Simulation summary

- α-cristobalite SiO2(101) with a single-silanol density of 4.9 nm⁻², reaction O-SiHMe(OEt)* + H2O → O-SiHMe(OH)* + EtOH (co-reactant's ligand exchange; following O-H* + SiHMe(OEt)2 → O-SiHMe(OEt)* + EtOH; the grafted Si is bonded to one O of the surface), 1.63 nm² cell: HSE06-D3(BJ)//r2SCAN+rVV10 with a ωB97M-V cluster correction (remark: not checked against measurements) adsorption energy E_ads of the reactant (negative = exothermic) -0.76 eV, reaction energy with reactants and products at infinite separation 0.10 eV, reaction energy ΔE from non-interacting reactants to adsorbed products, desorption not included -0.73 eV, gaseous product desorption energy 0.83 eV
- zirconium diboride (space group P6/mmm), vacancy-assisted titanium migration, on Zr's site, paired with a vacancy of Zr: RPBE on r2SCAN geometries (remark: the same calculation in r2SCAN missed its lab check; may not be converged with the cell's size) diffusion activation energy at constant vacancy concentration 5.61 eV
- bare α-Fe2O3(01-12), reaction Fe(HCOO)* + HCOOH(g) → Fe(HCOO)2* + H* (on O) at a top Fe atom (originally bonded to 5 O), 1.35 nm² cell: HSE06-D3(BJ)//r2SCAN+rVV10 (remark: not checked against measurements; a state may be metastable) reaction energy ΔE for taking up the ligand -1.59 eV
- aqueous-phase Ti–O bond breaking by the OH⁻ anion in titanium silicate modeled by the Ti(OSiH3)2(OH)-OSiH3 cluster, 3 further explicit waters, etchant at 1 mol/L, hydrolysis: PBE0-D3(BJ)/SMD//B3LYP-D4 (remark: this method missed its lab check; includes the metal's uptake of water; the metal may hold too few waters; forms with a further bridge, which can be much lower, were left out) G(reactant complex) − G(separated reactants) at 25 °C -20.3 kJ mol⁻¹, ΔG(separated reactants → TS) at 25 °C for Ti–O rupture 6.6 kJ mol⁻¹, ΔG of the product complex vs. separated reactants (25 °C) -15.6 kJ mol⁻¹
- interstitial-type O defect near the boundary of non-crystalline SiO2 on non-crystalline InGaZnO4, 5.1 Å into the amorphous InGaZnO4 from interface 1, bonded to 1 O at charge +2, bonded to 1 Ga + 1 In + 1 Zn at charge 0: hybrid DFT (HSE06) (remark: one site in one model; the defect moves or rebonds away from this site) integrated spin density in charge state 0 0.00 μB, distance from the O atom to its nearest bonded neighbor, Ga, in the 0 charge state 1.847 Å, partial charge of the oxygen atom from intrinsic atomic orbitals, charge state 0 -0.99 e
- amorphous indium gallium zinc oxide with an atomic ratio of In:Ga:Zn = 4:1:1, In atom (bonded to 6 O; to 5 O without the defect; 2.51 Å from the defect) at interstitial H (charge -1; as a hydroxyl; nearest metals In at 2.4 Å, Ga at 2.5 Å, In at 2.5 Å, In at 2.6 Å and Zn at 2.7 Å): DFT (r2SCAN) (remark: such values missed their lab check, which had only other elements; a learned potential made the glass; it may ionize in a larger cell; metals trap two of the electrons, and in HSE06 such forms are almost never as stable as charge +1; includes a lasting rearrangement of the glass) ¹¹⁵In C_Q -260 MHz, asymmetry parameter of the nuclear quadrupole interaction 0.40
- ordered Hf0.5Zr0.5O2 (space group Pc), complex formed by silicon incorporated on the hafnium sublattice and a native oxygen interstitial (Si_{Hf}–O_{i}), polar orthorhombic phase, Hf and Zr in alternate (001) planes, charge +1, spin 1/2, about C1 symmetry, nucleus: Si with 6 O at 1.73 to 1.88 Å, part of the defect, 1.83 Å from the atom with the most spin: hybrid DFT (HSE06) (remark: this charge is never the stable one; the isotropic part lacks core polarization) ²⁹Si isotropic hf coupling (A_xx + A_yy + A_zz)/3 15.6 MHz, silicon-29 dipolar hyperfine coupling constant (A∥ − A_iso)/2 -0.61 MHz
- amorphous SrTiO3, reaction Ti-O + NH3 → Ti-NH2 + H-O of one molecule with one Ti-O bond, at one 1.77 Å bond picked for a low transition state, with the attacked Ti bonded to 5 O, and the leaving O to 1 Ti and 3 Sr at angles of 91°, 100° and 147° to the bond: r2SCAN on r2SCAN+rVV10 geometries (remark: barely checked against measurements; a learned potential made the glass; other bonds change too; probably about 0.2 eV too low, to judge by coupled cluster on molecules; the search is unsure in glasses with a metal; includes the molecule's move from another atom, where it may react more easily; the attacked bond doesn't fully break) E_TS − E(lowest state of the molecule beside the bond) 0.31 eV
- cuprite (cuprous oxide), magnesium incorporated on the copper sublattice (MgCu), net spin 1 μB at charge 0 and 0 μB at charge -1, in a metastable form at charge -1: DD-r2SCAN (remark: it has rearranged away from the named sites) ΔQ (0/-1) 1.73 amu^½ Å, max. atomic displacement, 0/-1 0.08 Å
- the aqueous cleavage of the Si-O bond of Si(OH)2-O in the ring Si(OH)2O(SiH2O)3 (a cluster model of SiO2) by HO2⁻ (keeping its O-O bond), 3 further explicit waters, etchant at 1 mol/L, associative path: r2SCAN-D4/SMD//B3LYP-D4 (remark: this method missed its lab check; the change with temperature is unreliable) log10(k_Eyring/s⁻¹) per bond at 80 °C with 1 mol/L etchant 3.9
- gaseous InMe(NHMe), name: methyl(methylamido)indium: binary-encounter-Bethe (BEB) theory on G0W0 levels//ωB97X-D3(BJ) (remark: this method missed its lab check) maximum total EI cross section 14.2 Å²
- Ta at the Cu(111)/α-quartz SiO2(0001) coincidence interface with O-terminated SiO2, one solute atom per 0.66 nm², matched at 4:1 surface cells, rotated by 0°, SiO2 strained by 2.8% and 2.8%: RPBE (remark: not checked against measurements; an idealized interface, with no sites tried inside the SiO2; may depend strongly on the coverage) segregation energy at the most stable site, relative to a substitutional site in bulk Cu (negative = favorable segregation) -2.68 eV
- clean Ir(100) surface after uptake of 13.6 O atoms/nm², 1.18 nm² cell: r2SCAN+rVV10 (remark: from a provisional projection) initial mean ICOHP of intact Ir–Ir backbonds, surface Ir later bonded to 2 added O -1.62 eV, mean ICOHP of remaining iridium–iridium back bonds after the modification at surface Ir attached to 2 added O -1.32 eV
- bare Ta(110) surface, surface Ta atom (bonded to 14 Ta, and to N of the adsorbate; 2.2 Å below the adsorbate-free surface's top heavy atom) beside reacted NF3 (split into N (on Ta) and 3 × F (on Ta)), coverage 0.81 per nm²: r2SCAN on r2SCAN+rVV10 geometries (remark: other products may be lower) ground-state Bader charge of Ta 0.34 e, Bader charge on Ta in the core-hole state, including the charge of the hole -0.53 e
- gallium zinc oxide (amorphous, 5 Ga per 1 Zn), O atom (bonded to 3 Ga and 1 Zn at 1.89 to 2.07 Å), defect-free, quenched sample 3: HSE06 on r2SCAN geometries (remark: such values missed their lab check; a learned potential made the glass; the sign means little, as η is near 1) ¹⁷O quadrupolar coupling constant C_Q 2.47 MHz
- O3 on the dmpd-covered Ru(10-15) surface (1.2 dmpd nm⁻²), 1.69 nm² cell, dmpd: 2,4-dimethylpentadienyl: rev-vdW-DF2 (remark: an adsorbed state may be short-lived; it may split as it lands) net adsorbate charge (Bader partitioning of the electron density) -0.93 e, ΔΦ (after minus before adsorption) 0.27 eV, maximum harmonic vibrational wavenumber of the adsorbate 763 cm-1
- amorphous InGaZnO4 (cooled at 3 K/ps), Zn atom (with a share of the trapped electrons; neighbours O at 2.06 and 2.08 Å; nearest metal Zn at 2.53 Å; 1.34 Å from the defect) at an O vacancy with one H 3.4 Å away (charge -1; as H on metal; the missing O was bonded to 2 Ga and 2 Zn; the metals nearest to the vacant site are Zn at 1.3 Å, Zn at 1.6 Å, Ga at 2.3 Å, In at 2.8 Å and Ga at 3.2 Å): DFT (r2SCAN) (remark: not checked against measurements; a learned potential made the glass; it may ionize in a larger cell; metals trap two of the electrons, and in HSE06 such forms are almost never as stable as charge +1; without the cell's charged background, about 0.2 eV higher per unit of positive charge; with the core hole its sign may differ) initial-state Zn 1s core-level binding energy shift relative to the Zn average in the defect-free film 0.76 eV, change in the atom's initial-state Zn 1s binding energy on introducing the defect 0.48 eV
- 2H-MoS2 (P63/mmc) with N on 1.56% of the S sites (5.8×10²⁰ cm⁻³), bulk layered crystal, periodic array of neutral dopants, at the undoped r2SCAN+rVV10 lattice, no spin-orbit coupling: r2SCAN on r2SCAN+rVV10 geometries (remark: not checked against measurements) E_V(doped) − E_V(undoped) with the host cores aligned 0.130 eV, Bloch character retained by the valence band edge 84 %, atom-projected weight of N at the valence band edge E_V 4.2 %, E_C(doped) − E_C(undoped) with the host cores aligned 0.044 eV, retained spectral weight at the conduction band minimum (CBM) 95 %, projection of the CBM state onto N 0.1 %
- the aqueous conversion of [V(C2H5NO2)(OH)(H2O)4]²⁺ (octahedral, triplet, ligand bound by 1 carboxyl O, protonated at amine N) to [V(C2H4NO2)(H2O)4]²⁺ (octahedral, triplet, ligand bound by 1 amine N and 1 carboxyl O), balanced by liquid water; ligand, in any protonation state: glycinate: LC-ωPBE-D3(BJ)/SMD//B3LYP-D4 with no outer waters (remark: not checked against measurements) standard free energy change ΔG° at 25 °C 7.3 kJ mol⁻¹
- ferroelectric orthorhombic (Pca2_1) Hf0.5Zr0.5O2(111) sandwiched between short-circuited Rh(111) electrodes, 6 cation planes thick, ordered alloy, fcc Rh strained to fit the film, abrupt single-domain model, polarization counted from cubic fluorite, with 1/2 N added for each outermost cation at its top interface, polarized toward the top interface: TASK on r2SCAN+rVV10 geometries (remark: not checked against measurements) Φ_n(top interface) − Φ_n(stoichiometric top interface) 0.22 eV
- 2H-phase MoS2 (P63/mmc) with 1% Sb-for-S substitution (dopant concentration 3.7×10²⁰ cm⁻³), bulk layered crystal, periodic array of neutral dopants, at the undoped r2SCAN+rVV10 lattice, no spin-orbit coupling: r2SCAN on r2SCAN+rVV10 geometries (remark: not checked against measurements) E_V(doped) − E_V(undoped) with the host cores aligned 0.040 eV, Bloch character retained by the valence band edge 97 %, atom-projected weight of Sb at the valence band edge E_V 1.7 %, E_C(doped) − E_C(undoped) with the host cores aligned 0.004 eV, retained spectral weight at the conduction band minimum (CBM) 98 %, projection of the CBM state onto Sb 0.3 %
- indium gallium oxide (amorphous, 1 In per 5 Ga), O atom (of a hydroxyl; neighbours Ga at 2.00 Å (which has 5 O), In at 2.22 Å (6 O), In at 2.32 Å (5 O); H at 0.991 Å; 0.99 Å from the defect) at interstitial H (charge +1; as a hydroxyl; nearest metals Ga at 2.5 Å, Ga at 2.6 Å, In at 2.8 Å, Ga at 2.8 Å and In at 2.9 Å): HSE06 on r2SCAN geometries (remark: such values missed their lab check; a learned potential made the glass) ¹⁷O quadrupolar coupling constant C_Q -5.01 MHz, asymmetry parameter of the nuclear quadrupole interaction 0.81
- indium phosphide, palladium incorporated on the indium sublattice (PdIn), net spin 2 μB at charge +1 and 3 μB at charge 0: HSE06 + one-dimensional multiphonon theory (remark: the same atoms are lower as another defect; the spin is unsure; from an extrapolated curve; such values missed their lab check badly, and real capture can be far faster) direct multiphonon hole capture cross-section at 300 K, charge state 0 5.6e-14 cm², direct multiphonon hole capture cross-section at 150 K, charge state 0 9.7e-14 cm², direct multiphonon hole capture cross-section at 450 K, charge state 0 3.9e-14 cm², hole trapping coefficient at 300 K via direct multiphonon emission, trap charge state 0 prior to capture 7.9e-07 cm³/s, activation energy of the hole capture cross section near 300 K for charge state 0 -0.02 eV
- gas-phase reaction Cu(acac) + CH3OH → CuH(CH3O)(acac), acac: acetylacetonate: ωB97M-V//ωB97X-D3(BJ) (remark: this method missed its lab check on activation energies; the saddle lies below the product) activation enthalpy ΔH‡ at 298 K for the singlet pathway from isolated reactants 110.7 kJ mol⁻¹